{"compound": "amorphous Ga-Zn mixed oxide with a molar Ga-to-Zn ratio of 1:2", "system": "Zn atom (neighbours O at 1.91, 1.93, 2.11 and 2.48 Å; nearest metal Ga at 2.87 Å; 1.88 Å from the defect) at an O vacancy (charge +1; the missing O was bonded to 1 Ga and 2 Zn; nearest metals Ga at 1.6 Å, Zn at 1.9 Å, Zn at 2.1 Å, Ga at 2.9 Å and Zn at 3.4 Å)", "method": "HSE06 on r²SCAN geometries", "remark": "not checked against measurements; a learned potential made the glass; the isotropic part lacks core polarization; this form is never the stable one in HSE06", "⁶⁷Zn isotropic hyperfine parameter A_iso [MHz]": 27.9, "⁶⁷Zn hyperfine principal value (smallest in magnitude) [MHz]": 18.2, "zinc-67 principal hyperfine parameter A of intermediate magnitude [MHz]": 24.3, "⁶⁷Zn hyperfine principal value (largest in magnitude) [MHz]": 41.4}